DFT results

[r2SCAN meta-GGA] Ba3Zn2Al(1 3 1) surface [C2/c, #15]: electron work function = 2.70 eV
[r2SCAN+rVV10] Ti2Ga2Al(1 2 1) surface [P4/m, #83]: electron work function = 4.48 eV
[r2SCAN meta-GGA] V2TcRu [Fm-3m], (311) surface: electron work function = 4.00 eV
[r2SCAN meta-GGA] SrRuO3 [Pnma], (121) surface: electron work function = 4.39 eV; vs experiment: SrRuO3 (perovskite, Pnma): work function 5.2 eV
[r2SCAN meta-GGA] Sc3Ge2(3 1 0) surface [P4/mbm, #127]: electron work function = 3.69 eV
[r2SCAN meta-GGA] Nb4FeP [I422], (112) surface: electron work function = 3.90 eV
[RPBE] BiIn3Te2(1 1 0) surface [I4/mmm, #139]: electron work function = 4.24 eV
[RPBE] Re2Al(1 1 0) surface [I4/mmm, #139]: electron work function = 4.57 eV
[r2SCAN meta-GGA] Fe5Ga2Si(0 1 0) surface [C2/m, #12]: electron work function = 4.43 eV
[r2SCAN meta-GGA] ZrVW(0 0 1) surface [Imma, #74]: electron work function = 3.63 eV
[r2SCAN meta-GGA] Co5Al6(0 1 1) surface [Immm, #71]: electron work function = 3.95 eV
[r2SCAN+rVV10] Dy2AsS(1 0 2) surface [Pmmn, #59]: electron work function = 2.88 eV
[r2SCAN+rVV10] Y3CrC3(0 0 1) surface [Cmcm, #63]: electron work function = 3.49 eV
[r2SCAN meta-GGA] Sr2Zn2Al(1 1 2) surface [Immm, #71]: electron work function = 2.87 eV
[r2SCAN meta-GGA] LiNi4Al3(0 0 1) surface [P4/mmm, #123], spin polarisation off: electron work function = 2.43 eV
[r2SCAN meta-GGA] ScPt2In7 [I4/mmm], (100) surface: electron work function = 4.41 eV